Zn2HgCd5Te8 (P3m1) by DD-PBE0 → calculated smallest direct gap 1.025 eV